Computed values

| Crystal | Symmetry | System | Functional | Result | lab value |
|---|---|---|---|---|---|
| Rb4CuPBr3 | P-6m2 | - | PET-OMat-S (machine-learned potential) | min. optical phonon freq. at Γ (imag. as negative) 21.38 cm^-1 | - |
| cubic hafnium oxide | - | - | MS2 | reciprocal of the direction-averaged inverse hole effective mass 0.702 m₀ | - |
| TiSiC2 | P3m1 | - | PBEsol | mean atomic volume 11.5 Å3/atom | - |
| Suzuki phase Li6MgF8 | - | +1% biaxial strain in the (110) plane | PBEsol | D_calc 2.622 g/cm³; mean nearest-neighbor separation 1.999 angstrom; shortest F nearest-neighbour distance 1.944 angstrom; maximum first-shell F–neighbour separation r_max 2.068 angstrom; strain along the (110) plane normal -0.474 % | - |
| Hf2SiGeO8 | P2/m | - | PBEsol | reciprocal of the direction-averaged inverse hole effective mass 1.681 m₀; VRH shear modulus G 124.5 GPa; Young's modulus E in the Hill approximation 318.6 GPa; Poisson's ratio (Hill) 0.280; longitudinal acoustic velocity (polycrystalline average) 7.266 km s⁻¹ | - |
| Sn5O6 | P2_1/c | -1% uniaxial strain along [001] | PBE+D3(BJ) | mean atomic volume 17.4 Å3/atom | - |
| lanthanum copper oxysulfide | P4/nmm | -2% biaxial strain in the (001) plane | PBEsol | lattice parameter a 3.857 angstrom; lattice parameter c 8.564 angstrom; D_calc 6.529 g/cm³; mean nearest-neighbor separation 2.347 angstrom; shortest S nearest-neighbour distance 2.370 angstrom; maximum first-shell S–neighbour separation r_max 2.370 angstrom | unstrained LaCuOS (ZrCuSiAs type, P4/nmm): a = 3.993, c = 8.553 Å; unstrained LaCuOS (P4/nmm): density = 6.14 g/cm³ (measured density) |
| VSnPtSe6 | P3m1 | - | PBE | magnetization M 0.14 μ_B/atom | - |
| hafnium diselenide | - | 2D slab | LDA | ionisation energy 5.57 eV | - |
| HgS | P63mc | -0.5% biaxial strain in the (10-10) plane | PBEsol | E(ε) − E(0) 0.293 meV atom⁻¹; average in-plane normal stress (+ tensile, − compressive) -0.362 GPa | - |
| Sn2SeO3 | R-3m | - | PBEsol | single-crystal elastic constant C33 159.1 GPa; single-crystal elastic constant C44 44.82 GPa; Poisson's ratio (Hill) 0.264; longitudinal acoustic velocity (polycrystalline average) 4.758 km s⁻¹; speed of sound (shear waves, polycrystal) 2.693 km s⁻¹; Debye characteristic temperature from elastic data 346.6 K | - |
| CuCdS2 | P-4m2 | on the lattice of CuZnS2 | r2SCAN | D(E) averaged from about 0.2 eV below to about 0.2 eV above EF 0.649 states/eV per atom; mean magnitude of the group velocity on the Fermi surface 3.550 10⁵ m/s | - |